| crystal | case | theory | remark | Bader effective charge of hafnium in the ground state [e] | Bader charge of Hf with the core hole (hole charge included) [e] |
|---|---|---|---|---|---|
| fluorinated monoclinic HfO₂(1̄11) surface (18.3 F/nm²) | surface Hf atom (bonded to 4 F and 4 O; 2.2 Å below the adsorbate-free surface's top heavy atom) beside intact adsorbed XeF2, adsorbed at a surface density of 0.76 × 10¹⁴ per cm² | r2SCAN on r2SCAN+rVV10 geometries | the surface is metastable, as it has a lower form; a bond of the surface opens | 2.73 | 2.93 |